{"formula": "ScGeH", "sg": "Cmcm", "xc": "PBEsol", "logarithmic average phonon frequency ω_log [meV]": 27.9, "λ_L (clean limit) [nm]": 63, "superconducting coherence length in the clean limit [nm]": 1671, "λ⟨ω²⟩ [meV²]": 1012}